DFT results

Sc on Hf's site next to a vacancy of O in HfZrO4 in Pc (on the O site with 2 Hf + 2 Zr neighbours at a mean 2.19 Å, net spin 0 μB at charge -1 and 1 μB at charge -2) was studied in HSE (remark: the pair isn't bound at some charges; such energies were too low in their lab check), where its vertical photoionization energy for electron emission from charge state -2 equals 1.11 eV. Within HISS, an O vacancy defect paired with the H interstitial in monoclinic hafnium oxide in P21/c (at the O site with 3 Hf neighbors (average distance 2.08 Å), spin moment 1 μB in the +2 charge state and 0 μB in the +1 charge state, with the +2 charge state in a metastable structure) (remark: one charge is never the lowest (negative U); the pair isn't bound at some charges; the host also self-traps holes; such values missed their lab check) is found to have a vertical photoionization energy for hole emission from charge state +2 of 1.99 eV. Within HSE, Mo at the Al position in α-alumina in R-3c (M_tot = 1 μ_B at q = -2, M_tot = 0 μ_B at q = -3) (remark: such energies were too low in their lab check) is found to have a vertical photoionization energy for electron emission from charge state -3 of 1.28 eV and a vertical optical emission energy, defect to valence band, charge -3 before capture of 6.83 eV. An O self-interstitial in magnesium oxide (MgO) (M_tot = 1 μ_B at q = -1, M_tot = 0 μ_B at q = -2) was studied in HSE (remark: one charge is never the lowest (negative U); such energies were too low in their lab check), where its vertical photoionization energy for electron emission from charge state -2 equals 4.16 eV and its vertical optical emission energy, defect to valence band, charge -2 before capture equals 2.38 eV.